Calculated properties

Task: estimate the DFT-HSE06 result for a pair made of a nitrogen atom occupying an oxygen lattice site and a zinc atom occupying a gallium lattice site (NO–ZnGa) in monoclinic Ga2O3 (charge +2, spin 1, on the Ga site with 4 O at a mean 1.84 Å and the O site with 3 Ga at a mean 1.91 Å, about C1 symmetry, nucleus: O with 2 Ga at 1.81 to 1.89 Å and 1 Zn at 1.86 Å, 2.96 Å from the atom with the most spin) (remark: the ground state is unsure).
Answer: ¹⁷O isotropic hyperfine coupling constant -4.89 MHz, anisotropic part b of the ¹⁷O hyperfine interaction (A∥ = a_iso + 2b) -2.27 MHz, ¹⁷O quadrupole coupling constant 6.20 MHz, EFG asymmetry parameter η 0.39, integrated spin magnetization in the atom's Voronoi volume 0.023 electrons and net s-electron spin within the atom's projector augmented-wave sphere 0.001 electrons

Q: What does PBEsol on HSE06 geometries give for a pair made of a silicon atom occupying an aluminum lattice site and a silicon atom occupying an aluminum lattice site (SiAl–SiAl) in corundum (Al2O3) (charge -1, spin 1/2, about C3 symmetry, nucleus: O with 4 Al at 1.85 to 1.98 Å, 4.11 Å from the atom with the most spin, mean of 3 alike) (remark: this charge is never the stable one)?
A: The ¹⁷O isotropic hyperfine coupling constant is -4.75 MHz, the anisotropic part b of the ¹⁷O hyperfine interaction (A∥ = a_iso + 2b) is -0.43 MHz, the ¹⁷O quadrupole coupling constant is 2.11 MHz and the integrated spin magnetization in the atom's Voronoi volume is 0.003 electrons.

Task: estimate the r²SCAN on HSE06 geometries result for Ta on Hf's site next to interstitial H in monoclinic HfO2 (P21/c) (charge -1, spin 1/2, about C1 symmetry, nucleus: O with 3 Hf at 2.08 to 2.24 Å, 1 H at 2.16 Å and 1 Ta at 2.17 Å, 2.17 Å from the atom with the most spin) (remark: in a test radical the isotropic part was over 25% off the all-electron value).
Answer: ¹⁷O isotropic hyperfine coupling constant -0.45 MHz and anisotropic part b of the ¹⁷O hyperfine interaction (A∥ = a_iso + 2b) -3.17 MHz

Q: What does PBEsol on HSE06 geometries give for a pair made of a tungsten atom occupying a hafnium lattice site and an oxygen self-interstitial (W_Hf–O_i) in HfZrO4 (Pc, monoclinic) (polar orthorhombic phase, Hf and Zr in alternate (001) planes, charge +1, spin 1/2, about C1 symmetry, nucleus: O with 1 Hf at 1.97 Å and 2 Zr at 2.01 to 2.08 Å, 2.48 Å from the atom with the most spin) (remark: this charge is never the stable one)?
A: The ¹⁷O isotropic hyperfine coupling constant is -2.46 MHz, the anisotropic part b of the ¹⁷O hyperfine interaction (A∥ = a_iso + 2b) is -3.22 MHz, the ¹⁷O quadrupole coupling constant is 0.87 MHz and the integrated spin magnetization in the atom's Voronoi volume is 0.018 electrons.

Task: estimate the PBEsol on HSE06 geometries result for a pair made of a carbon atom occupying an oxygen lattice site and a calcium atom occupying a zirconium lattice site (CO–CaZr) in monoclinic ZrO2 (charge -1, spin 1/2, on the O site with 3 Zr at a mean 2.09 Å, about C1 symmetry, nucleus: O with 3 Zr at 2.04 to 2.16 Å, 2.74 Å from the atom with the most spin).
Answer: ¹⁷O isotropic hyperfine coupling constant -6.44 MHz, anisotropic part b of the ¹⁷O hyperfine interaction (A∥ = a_iso + 2b) -4.06 MHz and integrated spin magnetization in the atom's Voronoi volume 0.034 electrons

Q: What does DD-PBE0 on HSE06 geometries give for an iron atom occupying a hafnium lattice site (FeHf) in zircon-type HfSiO4 (charge +1, spin 7/2, about C1 symmetry, nucleus: O with 1 Si at 1.61 Å and 1 Hf at 2.20 Å, 2.43 Å from the atom with the most spin)?
A: The ¹⁷O isotropic hyperfine coupling constant is -12.2 MHz, the anisotropic part b of the ¹⁷O hyperfine interaction (A∥ = a_iso + 2b) is -7.32 MHz, the ¹⁷O quadrupole coupling constant is 4.89 MHz and the integrated spin magnetization in the atom's Voronoi volume is 0.367 electrons.

Task: estimate the r²SCAN on HSE06 geometries result for a pair made of a carbon atom occupying an oxygen lattice site and a sulfur atom occupying an oxygen lattice site (CO–SO) in alpha-quartz SiO2 (charge +1, spin 1/2, about C1 symmetry, nucleus: O with 2 Si at 1.61 to 1.62 Å, 2.69 Å from the atom with the most spin) (remark: in a test radical the isotropic part was over 25% off the all-electron value).
Answer: ¹⁷O isotropic hyperfine coupling constant -6.42 MHz and anisotropic part b of the ¹⁷O hyperfine interaction (A∥ = a_iso + 2b) -5.23 MHz